harmonic transition-state theory on r2SCAN+rVV10//rev-vdW-DF2 predicts that the elementary step HCOOH* → HCOO* + H* on the Ir(111) surface precovered by 2.5 Me-amd nm⁻² (1.61 nm² cell, Me-amd: N,N'-dimethylacetamidinate) (remark: the same calculation in rev-vdW-DF2 missed its lab check on clean surfaces' barriers; the barrier may be too high, as the path starts above the reactants' lowest state) has a log10 of the forward rate constant in s⁻¹ (200 °C) of 9.7, a log10 of the forward rate constant in s⁻¹ (300 °C) of 10.0, a log10 of the forward rate constant in s⁻¹ (400 °C) of 10.2 and a log10 of the backward rate constant in s⁻¹ (300 °C, per site at unit coverages) of 4.6.

HSE predicts that substitutional beryllium on the boron site complexed with a nitrogen-site vacancy in hexagonal BN (at the measured lattice, charge -1, spin 1/2, about C2v symmetry, nucleus: N with 3 B at 1.43 to 1.47 Å, 1.47 Å from the atom with the most spin, mean of 2 alike) has an isotropic ¹⁴N hyperfine coupling a of -3.07 MHz, an axial ¹⁴N hyperfine coupling b (A∥ = a + 2b) of 0.20 MHz, a quadrupole coupling eQVzz/h of ¹⁴N of 0.51 MHz, a field-gradient asymmetry η of 0.86, a net spin on the atom (in its Voronoi cell) of 0.006 electrons and a net s spin on the atom (in its PAW sphere) of -0.001 electrons.

rev-vdW-DF2 predicts that Ta_3 on β-Si3N4(10-10) (4.5 NH2 nm⁻² and 4.5 NH nm⁻²) (best structure from the search, no reaction with the substrate) (remark: the same calculation in r2SCAN+rVV10 missed its lab check; may include a change of the surface itself; rests on an intact structure that is metastable against reacting with the surface; the flat form isn't level) has an energy to detach one atom as an isolated adatom of 4.88 eV.

LDA predicts that rock salt ZnO with Li on 16.7% of the cation sites and Y on 16.7% of the cation sites (stress-free, one quasi-random Zn32Li8Y8O48 cell) (remark: the same calculation in r2SCAN+rVV10 missed its lab check) has an energy relative to the wurtzite phase of 31.2 meV per formula unit.

LAK on r2SCAN geometries predicts that a Zn atom (bonded to 4 O at 1.95 to 2.02 Å) (the higher in coupling of 2 such) in a-InZnO (In:Zn = 1:2) (defect-free, melt-quenched sample 7) (remark: such values missed their lab check; a learned potential made the glass) has a quadrupole coupling C_Q of ⁶⁷Zn of 9.8 MHz.

HSE gives substitutional copper on the titanium site in rutile (TiO2) (μ_tot(q = 0) = 3 μB, μ_tot(q = -1) = 2 μB) (remark: the same atoms are lower as another defect; depends on the cell's size; from an extrapolated curve; such values missed their lab check) a relaxation energy (charge 0, from the geometry of charge -1) of 1.17 eV and a Huang Rhys factor (charge 0, from the geometry of charge -1) of 34.

harmonic transition-state theory on r2SCAN+rVV10//rev-vdW-DF2 predicts that splitting of chemisorbed MoOI2 into adsorbed MoOI and an iodine adatom on Si-terminated Mo5Si3(110) (remark: the same calculation in rev-vdW-DF2 missed its lab check on barriers; the barrier may be too low, as DFT didn't follow the whole path) has a log10 of the forward rate constant in s⁻¹ (200 °C) of 0.4, a log10 of the forward rate constant in s⁻¹ (300 °C) of 2.7, a log10 of the forward rate constant in s⁻¹ (400 °C) of 4.3 and a log10 of the backward rate constant in s⁻¹ (300 °C, per site at unit coverages) of 1.6.

rev-vdW-DF2 predicts that (CH3)3CNH2* dissociation to CH3C(CH2)(CH3)NH2* + H* on F/Mo(110) with 10.7 F atoms/nm² (surface cell area 1.12 nm²) (remark: this method missed its lab check on clean surfaces' barriers; the layer rearranges into a higher form than its reference, and a lower one may exist; the layer has a lower arrangement that the search missed) has an activation barrier from the adsorbed reactant of 0.90 eV.

B2GP-PLYP-D3(BJ)//ωB97X-D3(BJ) gives the gas-phase dissociative electron attachment e⁻ + Y(NMe2)2(OH) → Y(NMe2)2 + OH⁻ (remark: not checked against measurements) a thermochemical threshold energy at 0 K of 3.62 eV.

rev-vdW-DF2//r2SCAN+rVV10 gives MeOH adsorbed on Ge(111), with one Cl on each top Ge atom (molecular adsorption, coverage 0.80 nm⁻²) (remark: not checked against measurements) an adsorption energy (negative if bound) of -0.18 eV.

PBEsol on rescaled r2SCAN geometries gives an unsupported 4.06-nm-thick nanosheet with (110) faces, made of ScAl in Pm-3m (17-layer slab at 300 K, current in the [1-10] direction) (remark: not checked against measurements) a ballistic conductance per width of 18.5 G₀/nm, a ballistic conductance per cross-sectional area of 0.356 ×10¹⁵ S/m², a ratio to the bulk's ballistic conductance per area of 0.933 and a ratio to the bulk's conductivity (at the same constant relaxation time) of 0.788.

HSE gives substitutional titanium on the hafnium site complexed with a nitrogen interstitial in monoclinic HfO2 (charge 0, spin 1/2, about C1 symmetry, nucleus: Ti with 7 O at 1.94 to 2.54 Å and 1 N at 2.04 Å, part of the defect, 2.04 Å from the atom with the most spin) (remark: transition-metal guests' couplings missed their lab check; this charge is never the stable one; much of the isotropic part may be the PAW potential's error; the orbital term is left out, and may be large) a principal ⁴⁷Ti hyperfine value (smallest in size) of 1.04 MHz, a principal ⁴⁷Ti hyperfine value (middle in size) of 2.03 MHz, a principal ⁴⁷Ti hyperfine value (largest in size) of 2.69 MHz and a core-polarization part of the isotropic ⁴⁷Ti hyperfine coupling of -2.73 MHz.

r2SCAN+rVV10 predicts that the band of the symmetric Hf-O stretch of O bonded to C and Hf (mixed with the O-C stretch of CH3 bonded to O; one mode per cell) at the reacting site after the step O-Hf(OMe)3* + H2O → O-Hf(OH)(OMe)2* + MeOH (earlier: Hf(OMe)4 monomer binds at O-H and loses OMe as MeOH) on α-cristobalite SiO2(101) with 4.9 single silanols per nm² (1.6 nm² cell) (remark: the product may have lower forms) has a mean length of the stretching bonds of 1.905 Å and a Cartesian force constant between the bond's two atoms (along the bond) of 25.3 eV/Å².

r2SCAN ΔSCF predicts that an O atom (of a hydroxyl; neighbours Zn at 1.99 Å (which has 5 O), In at 2.25 Å (6 O), In at 2.33 Å (5 O); H at 0.988 Å; 0.99 Å from the defect) at interstitial H (charge +1; as a hydroxyl; nearest metals Zn at 2.5 Å, In at 2.8 Å, In at 2.9 Å, In at 2.9 Å and In at 3.0 Å) in amorphous indium gallium zinc oxide with an atomic ratio of In:Ga:Zn = 10:1:1 (remark: a learned potential made the glass; without the cell's charged background, about 0.2 eV higher per unit of positive charge) has a core-level O 1s binding-energy shift (relative to its element's mean in the defect-free film) of 1.44 eV.

HSE predicts that the O_N substitutional defect near the Al2SiO5/GaN(0001) interface (distance from interface 1 4.1 Å, within GaN, (0001) Ga-face in contact with Al2SiO5) (remark: one site in one model; shallow levels aren't counted) has a stable charge across the gap of GaN of 1 e.

ωB97M-V//r2SCAN+rVV10 gives the reaction SiH2(g) + H* → SiH3* (insertion in a surface bond) at a surface N atom on H-covered GaN(000-1) (H on three top atoms in four, 1.05 nm² cell) (remark: not checked against measurements; a structure isn't fully relaxed) a transition-state energy (relative to the separated reactants) of 0.51 eV.

r²SCAN predicts that substitutional iridium on the zinc site in wurtzite ZnO in P6_3mc (charge-state-specific ground-state geometry) (remark: not checked against measurements) has a relaxation volume (charge +1, Fermi level at the valence band top) of 9.2 Å³, a relaxation volume (charge +1, Fermi level at the conduction band bottom) of 10.9 Å³, a slope of the formation energy with tensile biaxial strain in the (001) plane (charge +1, Fermi level at the valence band top) of -172 meV/%, a slope of the formation energy with tensile strain under uniaxial stress along [100] (charge +1, Fermi level at the valence band top, minimum over orientations) of -80 meV/% and a slope of the formation energy with tensile strain under uniaxial stress along [100] (charge +1, Fermi level at the valence band top, maximum over orientations) of -28 meV/%.

r2SCAN+rVV10 predicts that a Ge3≡Ge• dangling bond near the HfO2/Ge(001) interface (0.7 Å into the Ge from interface 2, the lower (001) face of Ge against HfO2, total charge 0, reaction: Ge-H + H′2 → Ge-H′ + HH′) (remark: one path at one site in one model; an end point may not be fully relaxed; more than one step, with one saddle converged; the path dips below its start; not checked against measurements) has a forward barrier of 1.18 eV.

r2SCAN with HSE06 band edges gives substitutional nickel on the tantalum site in ferroelectric LiTaO3 in R3c (under the most favourable growth conditions for the dopant, Δμ_Ni = -1.31 eV and Δμ_Ta = -8.51 eV relative to the elemental phases) (remark: not checked against measurements) a formation energy with Fermi level at valence band top (charge -3) of 9.63 eV and a formation energy with Fermi level in mid gap of 1.48 eV.

r2SCAN+rVV10//rev-vdW-DF2 gives the loss of one F atom from adsorbed Al(CH3)2ClF to the Al/Ru-terminated RuAl(110) surface, leaving Al(CH3)2Cl* and F* (remark: this method puts whole depositions too far uphill; an adsorbate has partly split; the slab's lower magnetic state isn't used) a reaction energy (each species adsorbed separately) of 0.26 eV.

PBE0-D3(BJ)/SMD//B3LYP-D4 predicts that Si-Ge bond breaking by H2O, with assistance from NH3, in the water-solvated Si(GeH3)2(OH)-GeH3 cluster model of SiGe (extra explicit H2O: 3, etchant: 1 mol/L, pathway: direct, no adduct) (remark: this method missed its lab check; the change with temperature is unreliable; ωB97M-V's barriers for Ge and SiGe are far above those from measured etch rates) has a log10 of the Eyring rate per bond in s⁻¹ (80 °C, 1 mol/L of etchant) of 3.4.

r2SCAN+rVV10 gives CF2 adsorbed on bare Re(0001) (coverage 0.95 per nm², intact) (remark: at best metastable, as a reacted form is lower in r2SCAN+rVV10) a net Bader charge on the adsorbate of -0.82 e and a work function change on adsorption of 0.26 eV.

HSE06 on r2SCAN geometries gives the recoil ejection of GeCl from the surface of Si0.5Ge0.5(100)-(2×1):Cl surface with one Cl bonded to each dimer atom (kick 50° from the outward normal at a random open azimuth to the group GeCl as a whole, which has 2 Ge-Ge and 1 Ge-Si bonds to the surface and whose Ge lies 2.05 Å below the highest atom, 1.22 nm² cell at 0 K) (remark: not checked against measurements) a frozen-atom removal energy (to take neutral GeCl far away with every atom frozen) of 5.11 eV.

HSE06 (partly with r2SCAN force constants) + T-matrix and Boltzmann transport predicts that substitutional antimony on the selenium site in zinc-blende ZnSe in F-43m (defects of charge -1 at 1 × 10²⁰ cm⁻³, no scattering by free electrons or holes) (remark: the same calculation in r2SCAN missed its lab check on dopants that give free carriers; the change in the bonds probably reaches beyond the atoms calculated) has a lattice thermal conductivity at 300 K (with only the defect's mass change) of 16.6 W/(m K).

ωB97X-D3(BJ) predicts that gaseous Cu(SiCl2I) has a dipole moment of 5.41 D.

optB88-vdW on rev-vdW-DF2 geometries predicts that an ordered monolayer of the alcohol C12H26O (R-OH → RO* + ½ H2, R = dodecyl) on bare NiAl(110) (4.33 molecules per nm², 1 per cell) (remark: this kind of calculation missed its lab check; such changes were mostly too negative; noisy by about 0.05 eV) has a change in work function on coating of -1.89 eV.

r²SCAN gives one impact of a neutral 25 eV Ar atom on Si(100)-(2×1), with one OH and one H on each dimer, and every OH on the same side of the row, after 3.4 exchanges per nm² of OH for Cl (impinging normally, impact parameters 1.39 Å (Cl, 1.9 Å above the top) and 1.74 Å (Si, 0.1 Å below the top), slab 0 K) (remark: not checked against measurements; a longer run might end differently; one trajectory, not a mean) a lasting energy change (of the relaxed slab and whatever left it, at rest, over the untouched slab and the free projectile) of 2.40 eV.

PBEsol ΔSCF on r2SCAN+rVV10 geometries predicts that a C atom (bonded to 3 H and Si; one of 3 alike) of intact adsorbed SiMe3Cl on bare Cu(100) (coverage 0.99 per nm²) (remark: not checked against measurements; the hole is probably overscreened in this small cell) has a core-level C 1s binding-energy shift (relative to C bonded to 3 H and Si in gaseous SiMe3Cl, after adding the adsorbate-free surface's work function) of -1.03 eV.

r²SCAN gives an O atom (bonded to 2 Ga; 2.61 Å from the defect) at an O vacancy holding one H (charge -1; as H on metal; the missing O was bonded to 1 In, 1 Ga and 1 Zn; nearest metals Ga at 1.5 Å, Zn at 1.7 Å, In at 2.3 Å, Zn at 3.0 Å and Zn at 3.3 Å) in low-density amorphous InGaZnO4 (5.24 g/cm³) (remark: such values missed their lab check; a learned potential made the glass; it may ionize in a larger cell; metals trap two of the electrons, and in HSE06 such forms are almost never as stable as charge +1) a quadrupole coupling C_Q of ¹⁷O of 4.75 MHz and a field-gradient asymmetry η of 0.63.

PBEsol ΔSCF on r2SCAN geometries predicts that substitutional scandium on the cerium site complexed with an oxygen-site vacancy in cubic CeO2 (charge +1, atom: O with 1 Sc at 2.25 Å and 3 Ce at 2.26 to 2.50 Å, 2.3 Å from the defect) (remark: such values missed their lab check) has a core-level O 1s binding-energy shift (relative to the perfect crystal) of -0.08 eV.

r2SCAN + T-matrix and Boltzmann transport predicts that Zr on Al's site in α-Al2O3 in R-3c (neutral, 1 unpaired electron, 1e20 defects/cm³, averaged over directions) (remark: this method missed its lab check; leaves out scattering by the defect's spin or reorientation) has a lattice thermal conductivity at 200 K of 42.8 W/(m K), a lattice thermal conductivity at 400 K of 20.6 W/(m K) and a lattice thermal conductivity at 600 K of 14.3 W/(m K).

ωB97M-V/SMD//B3LYP-D4 predicts that the second transition state in the aqueous cleavage of the Si-O bond of Si(OH)3-OH by HF with H3PO4 (3 further explicit waters, etchant at 1 mol/L, its parts already together, associative path; at this point: H transfer) has a Si-O Wiberg bond order (bond to the leaving group) of 0.67.